| crystal | symmetry | system | method | result |
|---|---|---|---|---|
| Hf₂TaReS₄Se₄ | C2/m, monoclinic | - | HISS | calculated Eg 0.00 eV |
| RbLa2TlSe4 | P-6m2 | - | PBEsol | effective mass of electrons 0.89 m_e |
| Ba₂AuP (barium gold phosphide) | Fm-3m, cubic | - | LC-ωPBE | calculated Eg 4.84 eV |
| platinum monosilicide | C2/m, monoclinic | - | LDA (VWN) | electronic DOS in a window of about ±0.2 eV centered on the Fermi energy 0.294 states/eV per atom; mean magnitude of the group velocity on the Fermi surface 10.58 10⁵ m/s |
| Mo₄Sn₃PbO₁₆ (molybdenum tin lead oxide) | R3, rhombohedral | - | r2SCAN | volume per atom 16.5 Å3/atom |
| Ba₃Lu₂O₇ (barium lutetium oxide) | I4/mmm, tetragonal | 6 GPa | SG4 | calculated Eg 0.00 eV |
| Ta2Ru2PtCo3 | C2/m | - | r2SCAN+SOC | volume per atom 13.4 Å3/atom |
| BeCdSn₂SbAs₃ | Cm, monoclinic | -1.2% equibiaxial strain in (001) | SevenNet-0 (machine-learned potential) | lowest Γ-point phonon frequency excluding acoustic modes (imaginary reported as negative) 44.98 1/cm |
| GeSn₂SiO₈ | Cmm2, orthorhombic | - | r2SCAN | volume per atom 10.3 Å3/atom |
| Cs₃KAu₂P₂ (cesium potassium gold phosphide) | Pm, monoclinic | - | PET-MAD-S 1.6 (machine-learned potential) | VRH shear modulus G 6.99 GPa; Young's modulus E in the Hill approximation 18.75 GPa; Poisson's ratio (Voigt–Reuss–Hill average) 0.342; polycrystalline P-wave velocity 2.292 km/s; transverse wave speed cT in a polycrystalline solid 1.123 km/s; θD from the mean sound velocity 116.5 K |
| magnesium indium selenide | I-42m, tetragonal | - | GW (G0W0 from HSE06) | calculated smallest valence-to-conduction band gap at the same k-point 2.419 eV |
| Sc₂S (scandium sulfide) | P-3m1, trigonal | under uniaxial strain of +3.6% in the [1-100] direction | r2SCAN | lowest Γ-point phonon frequency excluding acoustic modes (imaginary reported as negative) 176.8 1/cm |